Computed values

When SrCaPb2TeSeS2 (space group Pm) is calculated with hybrid DFT (HSE06), the volume is 29.2 Å³/atom. We ran DFT (LDA) on Ge7Si (space group Cm) and found that its volume is 22.0 Å³/atom. When V₅Pd (space group #65) is calculated with MACE-MPA-0 (machine-learned potential), the volume is 13.6 Å³/atom. We ran MACE-MPA-0 (machine-learned potential) on Ga₅N₂P₂As (space group #160) and found that its volume is 17.7 Å³/atom. When TaNb₂RuN₄ (space group #25) is calculated with DFT-PBEsol, the volume is 10.4 Å³/atom. We ran GFN1-xTB (tight binding) on GeSi₁₁ (space group #25) and found that its volume is 22.2 Å³/atom. When GaIn2B2As5 (space group Cm) is calculated with MACE-MPA-0 (machine-learned potential), the volume is 21.4 Å³/atom. We ran DFT (LDA) on SnGe (space group P63mc) and found that its volume is 27.2 Å³/atom.